{"compound": "the reaction ZrI* → Zr* + I* on Al-terminated D023-ZrAl3(110)", "method": "r2SCAN+rVV10//rev-vdW-DF2", "remark": "the same calculation in rev-vdW-DF2 missed its lab check", "intrinsic activation energy of the surface step, from the adsorbed reactant [eV]": 1.03}
{"compound": "Ce-substituted wurtzite ZnO (cation-site fraction 4.17%) with compensating cation vacancies (cation-site fraction 4.17%)", "system": "stress-free, one quasi-random Zn44Ce2O48 cell", "method": "r2SCAN+rVV10", "mean Z* of Zn normal to the c axis [e]": 2.08, "average Born effective charge of Zn, ∥ c [e]": 2.14, "mean Z* of Ce normal to the c axis [e]": 4.70, "average Born effective charge of Ce, ∥ c [e]": 5.27, "mean Z* of O normal to the c axis [e]": -2.10, "average Born effective charge of O, ∥ c [e]": -2.18}
{"compound": "heavily doped CdTe (F-43m) with 6.25% substitution of Te by N ([N] = 9.0×10²⁰ cm⁻³)", "system": "periodic array of neutral dopants, at the undoped r2SCAN+rVV10 lattice, no spin-orbit coupling", "method": "DFT-r2SCAN", "remark": "the same calculation in HSE06 missed its lab check", "increase in the optical gap ΔEg,opt (undoped host, rigid bands, equal hole density) [eV]": 0.386, "m_opt (pristine host, rigid-band model, equal hole density) [m_0]": 0.637, "unscreened Drude plasma frequency of the pure host with equivalent rigid-band hole doping [eV]": 1.40}
{"compound": "the aqueous cleavage of the Si-N bond of Si(NH2)2(OH)-NHSiH3 (a cluster model of silicon nitride) by H3PO4", "system": "6 further explicit waters, etchant at 1 mol/L, associative path", "method": "ωB97M-V/C-PCM//B3LYP-D4", "remark": "this method missed its lab check; probably overstates the barrier, as another protonated group would leave first; another path, with a much lower barrier, may be taken instead; ωB97M-V's Si-N barriers are far below those from measured etch rates", "overall free-energy barrier ΔG‡ (25 °C, largest climb from the reactants or any earlier minimum) [kJ/mol]": 38.5, "log₁₀(k_TST/s⁻¹) per bond (25 °C, [etchant] = 1 M)": 6.1}